Simulation summary

tetragonal Ag2HgSnTe4 (P-42m, tetragonal)
functional: PBEsol
bulk modulus: 45 GPa

tetragonal CsAg2VO4 (I-42d, tetragonal)
functional: r2SCAN+rVV10
calculated band gap: 2.29 eV

Ta2Os5Ga2 (Cmcm), (110) surface
functional: r2SCAN
surface energy: 2.60 J/m2

monoclinic Zr5TiMo12O47Se (Cm, monoclinic)
functional: r2SCAN+rVV10
density: 4.03 g/cm³

monoclinic Be2B2O5 (C2, monoclinic)
functional: HSE06
calculated least direct gap: 8.54 eV
density: 3.23 g/cm³
energy above competing phases: 113 meV/atom

tetragonal PbO (lead(II) oxide) (I4/mmm, tetragonal)
functional: the study of doping limits (r2SCAN+rVV10, against HSE06's band edges)
p-type doping limit above the valence-band top: 0.14 eV
n-type doping limit below the conduction-band bottom: -0.11 eV

monoclinic HgZn4BeTe6 (Cm, monoclinic)
functional: G0W0 from r2SCAN (with r2SCAN's spin-orbit coupling added)
calculated least direct gap by G0W0 with spin-orbit coupling: 1.99 eV
calculated excess of the least direct gap over the band gap by G0W0 with spin-orbit coupling: 0.00 eV

tetragonal AgCuBeSiTe4 (I-4, tetragonal)
functional: r2SCAN+rVV10
shear modulus: 26 GPa
Young's modulus: 67 GPa

Ni6RhCu (Fm-3m)
functional: r2SCAN
energy of formation: 0.03 eV/atom

tetragonal Sr2La2Sc6Ru2Sn4N (P4/mmm, tetragonal)
functional: r2SCAN
remark: the magnetic order is undecided
net moment: 0.02 μB/atom

Bi3SnTa3WO16 (P-1)
functional: HSE06
calculated band gap: 2.59 eV

tetragonal TlMg2AlTe4 (I-42m, tetragonal)
functional: r2SCAN+rVV10
shear modulus: 10 GPa
Young's modulus: 26 GPa

monoclinic Li2CoO3 (C2/m, monoclinic)
functional: r2SCAN+U
volume: 8.0 Å³/atom

hexagonal Mn3Fe3BP2 (P-62m, hexagonal)
functional: r2SCAN
largest atomic moment: 2.95 μB
magnetisation: 1.72 T
size of the spin polarisation at Fermi level: 48 %
lead of parallel spins over the best other order: 36 meV per magnetic atom

monoclinic Lu14Si14O47 (Cm, monoclinic), compare: mixture
functional: LDA against the same mixture relaxed again
energy in LDA above the mixture of its competing phases: 37 meV per atom

orthorhombic Sc6HfZr2 (Amm2, orthorhombic)
functional: PBEsol
net moment: 0.00 μB/atom